DFT results

When the band of the O-H stretch of weakly hydrogen-bonded OH bonded to Si (the higher in wavenumber of 2 such; 2 modes per cell) at the reacting site before the step O-H* + SiMe2(NMe2)2 → O-SiMe2(NMe2)* + HNMe2 on α-cristobalite SiO2(101) with 4.9 single silanols per nm² (1.6 nm² cell) is calculated with DFT (PBEsol) (remark: such values missed their lab check in r2SCAN+rVV10), the harmonic freq. (intensity-weighted avg.) is 3589 1/cm.